{"compound": "H3PO4-promoted aqueous-phase hydrolysis of the Si-O linkage in the SiF3-OSi(OH)2F cluster representing SiO2", "system": "3 additional explicit water molecules, 1 M etchant, associative mechanism", "method": "ωB97M-V/C-PCM//B3LYP-D4", "remark": "this method missed its lab check", "G_rel of the reactant complex (RC) at 25 °C, with the infinitely separated reactants set to zero [kJ mol⁻¹]": 12.9, "ΔG for forming the first intermediate, an adduct, from the separate reactants at 25 °C [kJ mol⁻¹]": 25.9, "G_rel of the 2nd TS (H transfer, 25 °C, reference: reactants at infinite separation) [kJ mol⁻¹]": 38.2, "second-intermediate free energy referenced to the free reactants (adduct, 25 °C) [kJ mol⁻¹]": 25.2, "G(TS3, Si-O breaking + H transfer) − G(separated reactants) at 25 °C [kJ mol⁻¹]": 40.4, "Gibbs free energy of the product complex relative to the separated reactants at 25 °C [kJ mol⁻¹]": 34.5}
{"compound": "adsorbate-free cubic-phase TaN(100) with structural distortion", "system": "Si atom (in H4NSi2; bonded to 3 H and N) of reacted trisilylamine (split into SiH2 (on N and Ta), 3 × H (on Ta) and H4NSi2 (on N and Ta)), adsorbed at a surface density of 0.65 × 10¹⁴ per cm²", "method": "r2SCAN+rVV10", "remark": "the thin slab distorts; the surface is metastable, as it has a lower form; other products may be lower", "minimum Si–H bond length [Å]": 1.48, "largest bond length d(Si–H) [Å]": 1.55, "r(Si-N) [Å]": 1.68, "height above the topmost non-hydrogen atom of the adsorbate-free surface [Å]": 2.2}
{"compound": "beta-trisilicon tetranitride", "space_group": "#176", "system": "substitutional C on the N site next to substitutional Ge on the Si site (C_N–Ge_Si), charge 0, spin 1/2, on the N site with 3 Si at a mean 1.73 Å, about Cs symmetry, nucleus: N with 3 Si at 1.74 to 1.75 Å, 2.84 Å from the atom with the most spin, mean of 2 alike", "method": "PBEsol on HSE06 geometries", "¹⁴N isotropic hyperfine coupling constant [MHz]": 6.21, "nitrogen-14 anisotropic hyperfine parameter (A∥ − a)/2 [MHz]": 4.13, "e²Qq/h (¹⁴N) [MHz]": -1.66, "net unpaired spin inside the atomic Voronoi polyhedron [electrons]": 0.078}
{"compound": "pristine InP(110)", "system": "surface In atom (bonded to 3 P, and to C of the adsorbate; 0.1 Å below the adsorbate-free surface's top heavy atom) beside reacted GaMe3 (split into C2H6Ga (on P) and CH3 (on In)), adsorbed at a surface density of 0.68 × 10¹⁴ per cm²", "method": "r2SCAN ΔSCF on r2SCAN+rVV10 geometries", "remark": "its lab check passed, but had no case like this; other products may be lower", "EB(In 3d5/2) − EB(substrate In 3d5/2) [eV]": -0.39, "In 3d5/2 initial-state shift vs. the substrate line [eV]": -0.67, "final-state (screening) contribution to the In 3d5/2 binding energy shift from the substrate line [eV]": 0.28}
{"compound": "the gas-phase dissociation SiEt3 → SiEt2 + C2H5", "method": "CCSD(T)//ωB97X-D3(BJ)", "remark": "not checked against measurements", "D_0 [eV]": 2.50}
{"compound": "amorphous In-Ga-Zn oxide (In:Ga:Zn = 1:3:2)", "system": "O atom (neighbours Ga at 1.81 Å (which has 4 O), Zn at 1.96 Å (4 O), In at 2.11 Å (5 O)), defect-free, quenched sample 2, 1 eV broadening, energy scale calibrated to ZnO's measured peak", "method": "r2SCAN with half a core hole", "remark": "not checked against measurements; a learned potential made the glass", "O K-edge XANES peak height (absolute cross section, peak 1 of 4) [Mb]": 0.84, "σ_peak (O K-edge, 2nd of 4 peaks) [Mb]": 1.04, "O K-edge absorption cross section at the 3rd of 4 peaks [Mb]": 1.05, "O K-edge XAS peak cross-section (peak 4 of 4) [Mb]": 0.93}
{"compound": "aqueous-phase Si–H scission of SiF3-H by the HF2⁻ ion", "system": "3 additional explicit water molecules, 1 M etchant, associative pathway, not the lowest path found", "method": "ωB97M-V/C-PCM//B3LYP-D4", "remark": "this method missed its lab check; rough, as a constrained structure stands in for a saddle", "Gibbs free energy barrier at 25 °C (largest rise from the reactants or any preceding minimum) [kJ mol⁻¹]": 35.4}
{"compound": "non-crystalline In–Ga–Zn oxide with [In]:[Ga]:[Zn] = 3:1:1", "system": "Zn atom (bonded to 4 O; 3.73 Å from the defect) at an O vacancy holding one H (charge -1; as H on metal; the missing O was bonded to 2 In and 1 Zn; nearest metals Ga at 1.1 Å, Zn at 1.8 Å, Zn at 2.0 Å, In at 3.3 Å and Zn at 3.4 Å)", "method": "r²SCAN", "remark": "such values missed their lab check; a learned potential made the glass; it may ionize in a larger cell; metals trap two of the electrons, and in HSE06 such forms are almost never as stable as charge +1", "C_Q(⁶⁷Zn) [MHz]": -17.4, "quadrupolar asymmetry": 0.42}